| crystal | space group | theory | mixing enthalpy with respect to Pm-3m NbFe3 and Pm-3m TaFe3 [meV atom⁻¹] |
|---|---|---|---|
| Ta3NbFe12 | Im-3m | PBEsol | 0.233 |